Calculated properties

| compound | space group | case | method | remark | result |
|---|---|---|---|---|---|
| amorphous In-Ga-O with In:Ga = 1:2 | - | O atom (bonded to 1 In and 2 Ga at 1.85 to 2.10 Å) (the higher in coupling of 2 such), quenched sample no. 7, free of defects | r2SCAN with semicore states | such values missed their lab check; a learned potential made the glass | C_Q(¹⁷O) 5.20 MHz |
| Ir(111) (clean surface) | - | ordered monolayer of the phosphonic acid C11H25O3P (R-PO(OH)2 → RPO3H* + ½ H2, R = undecyl) | r2SCAN+rVV10 on rev-vdW-DF2 geometries | not checked against measurements; a thicker slab probably binds a little more strongly; a small difference, which magnifies errors | differential reaction energy per molecule from 3.93 to 4.49 molecules/nm² (negative = favorable) -2.4 eV; differential reaction energy per molecule from 4.49 to 5.24 molecules/nm² (negative = favorable) -2.0 eV |
| amorphous 10:1:1 indium-gallium-zinc oxide | - | In atom (bonded to 6 O; 3.81 Å from the defect) at interstitial H (charge -1; as H on metal; nearest metals Zn at 1.8 Å, In at 1.9 Å, In at 2.9 Å, In at 3.3 Å and In at 3.4 Å) | r2SCAN meta-GGA | such values missed their lab check, which had only other elements; a learned potential made the glass; the structure isn't a minimum in HSE06; usually not the lowest form at this charge | quadrupole coupling constant C_Q of ¹¹⁵In 229 MHz; η (EFG) 0.88 |
| gaseous WF4Cl2 | - | name: dichlorotetrafluorotungsten | binary-encounter-Bethe (BEB) theory on G0W0 levels//ωB97X-D3(BJ) | not checked against measurements | peak electron-impact TICS 14.8 Å²; electron energy at the peak of the ionisation cross section 93 eV |
| adsorbate-free Cu (100) facet | - | surface Cu atom (bonded to 8 Cu, and to N of the adsorbate; 0.2 Å above the adsorbate-free surface's top heavy atom; one of 3 alike) beside reacted Sn(NMe2)4 (split into C6H18N3Sn (on Cu) and C2H6N (on Cu)), adsorbate coverage of 0.99 per nm² | r2SCAN+rVV10 | other products may be lower | shortest Cu–Cu bond 2.52 Å; longest Cu-Cu bond distance 2.64 Å; Cu–N bond length to the adsorbate 2.04 Å |
| S substituting for one Sc atom at a depth of 2.6 Å in Sc-terminated ScSi(010) | - | axis convention c < a < b, S does not stay on the substitutional site | BEEF-vdW on rescaled rev-vdW-DF2 geometries | the same calculation in rev-vdW-DF2 missed its lab check on pure metals; run without spin, though it may be magnetic | E_f(S_Sc) referenced to H2S(g) − H2(g) and solid Sc 2.35 eV; energy of the impurity at this site relative to the same kind of site 4.8 Å deep (negative means more stable here) -0.06 eV |
| Ta on W's site in amorphous W64B20N16 | - | mean over sites | RPBE on r2SCAN geometries | not checked against measurements; a learned potential made the glass | substitutional energy with respect to bulk tantalum and bulk tungsten -0.53 eV |
| H absorbed interstitially just under the (100) surface of Rh | - | least tightly bound of 6 adsorbed H per cell (10.4 per nm²), incorporated at its most favorable site up to 2.15 Å into the slab, with the others kept on the surface | rev-vdW-DF2 | this method missed its lab check on pure metals | energy with respect to surface-adsorbed H 0.88 eV |
| amorphous In-Zn-O with In:Zn = 5:1 | - | In atom (bonded to 6 O; 3.84 Å from the defect) at an O vacancy holding one H (charge +1; as H on metal; the missing O was bonded to 2 In and 2 Zn; nearest metals Zn at 1.9 Å, In at 2.2 Å, In at 2.3 Å, Zn at 2.7 Å and In at 3.8 Å) | r2SCAN meta-GGA | such values missed their lab check, which had only other elements; a learned potential made the glass | quadrupole coupling constant C_Q of ¹¹⁵In -117 MHz; η (EFG) 0.83 |
| C on Si's site with added H near the interface of nitrided SiO2 on 4H-SiC(11-20) | - | 6.8 Å from interface 1, 4H-SiC side | HSE06 hybrid DFT | one site in one model; the passivant doesn't stay bonded at the defect; not checked against measurements | ΔE_rxn of passivation by atom exchange with molecular H2 (< 0 if exothermic, mid-gap Fermi level in 4H-SiC) 0.77 eV |
| wurtzite GaN | P63mc | Sc on Ga's site next to interstitial N, charge +1, spin 1, about Cs symmetry, nucleus: N with 4 Ga at 1.90 to 1.96 Å, 2.82 Å from the atom with the most spin, mean of 2 alike | PBEsol on HSE06 geometries | the sign means little, as η is near 1 | C_Q(¹⁴N) -0.52 MHz |
| interfacial Ge at coincident Mo(110)/3C-SiC(111) (Si-terminated) | - | area per solute 0.84 nm², supercell with 6:5 surface cells, rotation angle 19.5°, in-plane strains in SiC of 2.3% and 0.2% | r2SCAN meta-GGA | this method missed its lab check; an idealized interface, with no sites tried inside the SiC; includes a transfer of charge that parted faces wouldn't have | free-surface minus interface segregation energy per solute atom (Rice-Wang, negative = embrittling), with the solute on the SiC fracture surface -0.78 eV; solute effect on work of separation, ΔW_sep per unit area, solute on the SiC cleavage surface -0.15 J/m2 |
| aqueous [Pt(NO3)2(H2O)2] | - | square planar, singlet, ligand bound by 2 O; ligand, in any protonation state: nitrate | B3LYP-D4/C-PCM with no outer waters | - | d(Pt–O_ligand) 2.029 Å; length of the Pt–O(aqua) bond 2.044 Å |
| hexagonal vanadium disilicide | P6222 | P bound to the V vacancy, P with 8 Si and 4 V neighbors, one Si having left its site to become an antisite on the V sublattice | r2SCAN meta-GGA | not checked against measurements | binding energy E_b between the vacancy and the P interstitial (zero-point vibrations omitted, positive if binding is favourable) 2.91 eV; ZPE-corrected binding energy of interstitial phosphorus to the vacancy (positive for attraction) 2.93 eV |
| the gas-phase reaction HfCp2Cl2 + Si(NH2)4 → Hf(NH2)Cp2Cl + SiCl(NH2)3 | - | second reactant: a molecular model of an amino group; surface modeled: silicon nitride | ωB97X-D3(BJ) | - | change in entropy from reactants to products at 298 K and 1 bar 25.3 J/(mol K); zero-point energy correction to the reaction enthalpy -3.4 kJ/mol |
| dissociation of adsorbed SiCl4 into adsorbed SiCl3 and Cl on O-covered, Si-terminated tetragonal WSi2(112) (12.1 O nm⁻²) | - | lateral cell area: 1.24 nm² | harmonic transition-state theory on optB88-vdW//rev-vdW-DF2 | the same calculation in rev-vdW-DF2 missed its lab check on clean surfaces' barriers; the barrier may be too high, as the path starts above the reactants' lowest state; the surface itself rearranges; the layer rearranges into a higher form than its reference, and a lower one may exist; may include a further rebuilding of the surface; the barrier may be too low, as DFT didn't follow the whole path; may be too fast, as any rise to the separated fragments isn't counted | base-10 logarithm of the reaction probability per incident gas molecule at 300 °C, if not blocked by the layer -14.9 |
| orthorhombic hafnium oxide | Pca21 | F-F pair (F_O–F_O), charge -1, spin 1/2, on the O site with 3 Hf at a mean 2.10 Å and the O site with 4 Hf at a mean 2.18 Å, about C1 symmetry, nucleus: Hf with 6 O at 2.13 to 2.23 Å and 1 F at 2.30 Å, 3.31 Å from the atom with the most spin | HSE06 hybrid DFT | this charge is never the stable one; the electron may be partly the host's own | local spin population from Voronoi analysis 0.061 electrons; atomic d spin population ρ_d (PAW sphere) 0.046 electrons |
| Ru(CH2CHCHCH2)(CO)3(a) → Ru(CH2CHCHCH2)(CO)2(a) + CO(a) on Ru(0001) precovered with 7.5 × 10¹⁴ NH/cm² | - | lateral cell area: 1.59 nm² | optB88-vdW//rev-vdW-DF2 | the same calculation in rev-vdW-DF2 missed its lab check on clean surfaces' barriers; the layer has a lower arrangement that the search missed; it binds differently on the clean surface | change in transition-state energy from the clean surface, with both energies relative to the gas 0.74 eV |
| orthorhombic iridium monosilicide | Pnma | Ga interstitial defect (Ga_i) | PBEsol on r2SCAN geometries | not checked against measurements; it pushes an atom of Si off its site | solution energy of Ga relative to bulk Ga 2.05 eV |
| gas-phase dissociative ionization e⁻ + Sb(tBu)Cl2 → Sb(tBu)Cl + Cl⁺ + 2 e⁻ | - | - | PBE0-D3(BJ)//ωB97X-D3(BJ) | not checked against measurements | thermochemical threshold at 0 K 16.47 eV |
| SiH3CH3 adsorbed on Si-terminated tetragonal MoSi2(112) precovered with 1.8 C6H6 per nm² | - | lateral cell area: 1.65 nm² | RPBE//rev-vdW-DF2 | the same calculation in rev-vdW-DF2 missed its lab check on clean surfaces | adsorption energy (negative values indicate binding) 0.15 eV |
| monoclinic IGZO | P2/m | H-vacancy pair (H_i–V_In), with an ordered cation distribution, In sublattice site surrounded by 6 O at 2.19 Å on average, net spin moment 2 μB when the charge is +2 and 1 μB when it is +1 | HISS | the same atoms are lower as another defect; from an extrapolated curve; such values missed their lab check | Franck–Condon energy E_FC in final charge state +2, from the ground-state geometry of initial charge state +1 1.91 eV |
| amorphous In-Ga-O with In:Ga = 1:5 | - | Ga atom (bonded to 5 O; 3.28 Å from the defect) at an O vacancy (charge +2; the missing O was bonded to 1 In and 2 Ga; nearest metals Ga at 1.7 Å, Ga at 2.3 Å, In at 2.5 Å, Ga at 3.0 Å and Ga at 3.2 Å) | r2SCAN meta-GGA | such values missed their lab check; a learned potential made the glass | gallium-71 quadrupolar coupling C_Q 15.9 MHz; η (EFG) 0.72 |
| the reaction CH3CH(CH3)OH* → CH3CH(CH2)OH* + H* on Mo(110) precovered with 10.7 O per nm² | - | 1.12 nm² cell | rev-vdW-DF2 | the layer has a lower arrangement that the search missed; the barrier may be too high, as the path starts above the reactants' lowest state | carbon-hydrogen distance in the activated complex (bond being broken) 1.69 Å; imaginary frequency of the transition state (magnitude, rigid slab) 769 cm-1; Bader charge on the adsorbate in the transition state (net) -0.27 e; ZPE correction to E_a,fwd -0.14 eV |
| elementary step Ta(CH3)3Cl2* → Ta(CH2)(CH3)2Cl2* + H* on the Al termination of Al3Ta(110) at 7.2 nm⁻² Cl precoverage | - | lateral cell area: 1.4 nm² | harmonic transition-state theory on optB88-vdW//rev-vdW-DF2 | the same calculation in rev-vdW-DF2 missed its lab check on clean surfaces' barriers; the layer has a lower arrangement that the search missed; the surface itself rearranges; counts from the reactant's rearranged layer; may include a further rebuilding of the surface; a lower path may have been missed; may be too fast, as any rise to the separated fragments isn't counted | base-10 logarithm of the reaction probability per incident gas molecule at 300 °C, if not blocked by the layer -10.4 |
| O atom in an interstitial position near the boundary between monoclinic HfO2(001) and amorphous SiO2 | - | 0.1 Å deep in the amorphous SiO2 measured from interface #2, number of Si bonds 2 for charge 0 e and 2 for charge -2 e | r2SCAN meta-GGA | one site in one model; shallow levels aren't counted; includes a wider rearrangement of the stack; the defect moves or rebonds away from this site; its depth differs with its charge | preferred charge state with E_F at the top of the valence band of monoclinic HfO2 0.00 e; thermodynamically stable charge q with E_F at E_C of monoclinic HfO2 -2 e |
| amorphous SiO2 bearing 2.1 trimethylsiloxy (OSiMe3) groups and 2.1 OH per nm² | - | O atom (in C11H20O2; bonded to C, and to Si of the surface; accepting an H bond from O) of reacted 2,2,6,6-tetramethyl-3,5-heptanedione (enol) (turned into C12H23O2 (with CH3 from the slab, on Si)), adsorbate coverage of 0.69 per nm² | PBEsol ΔSCF on r2SCAN+rVV10 geometries | its lab check passed, but had no case like this; one small patch, and a learned potential made the glass; the surface is metastable, as it has a lower form; other products may be lower | O 1s binding energy (referenced to the vacuum level of the adsorbate-free surface, calibrated to one measured line) 536.60 eV; O 1s core-level shift with respect to the substrate line -0.94 eV |
| 4H-silicon carbide | - | W incorporated on the Si sublattice (W_Si), 4H structure, defect on Si_k with net charge +1 and 1 unpaired electron, carrier scattering not included, 1e20 defects per cm³, mean over crystal directions | r2SCAN + T-matrix and Boltzmann transport | this method missed its lab check on dopants that give free carriers; leaves out scattering by the defect's spin or reorientation; rough, as its electronic state depends on the k-points | LTC at 300 K with the defect modelled solely by its mass difference ΔM 142 W/(m·K) |
| bare Ge(100), with buckled dimers (p(2×2)) | - | N atom (in C6H18HfN3; bonded to 2 C and Hf) of the adsorbed product of the step Hf(NMe2)3* → Hf(NMe2)2* + NMe2* (earlier: Hf(NMe2)4 dissociates at its bond to NMe2), coverage 0.78 per nm² | r2SCAN ΔSCF on r2SCAN+rVV10 geometries | its lab check passed, but had no case like this; the product may have lower forms; less sure, as electrons probably drifted into a level that the hole pulls down | N 1s binding energy (referenced to the vacuum level of the adsorbate-free surface, calibrated to one measured line) 403.49 eV |
| zinc-blende gallium arsenide | F-43m | H-As pair (H_i–As_Ga), charge 0, spin 1/2, about C3v symmetry, nucleus: Ga with 4 As at 2.45 Å, 6.08 Å from the atom with the most spin, mean of 3 alike | r2SCAN on HSE06 geometries | this charge is never the stable one | local spin population from Voronoi analysis 0.004 electrons |
| an extra Be atom in amorphous W64B20N16 | - | relaxed from the largest voids, mean over sites | PBEsol on r2SCAN geometries | not checked against measurements; a learned potential made the glass | solution energy referenced to bulk Be -0.42 eV |
| surface-hydroxylated α-Al2O3(0001) with bridge-bonded OH at an areal density of 15.3 nm⁻² | - | band of the O-H stretch of hydrogen-bonded OH bonded to two Al (the higher in wavenumber of 2 such; one mode per cell) at the reacting site after the step O-SiMe3* + AlMe3 → O-AlMe2* + SiMe4 (earlier: SiMe3(NMe2) binds at O-H and loses NMe2 as HNMe2), A_cell = 1.4 nm² | r2SCAN+rVV10 | not checked against measurements; the product may have lower forms | IR intensity per cell with the field normal to the surface 74 km/mol |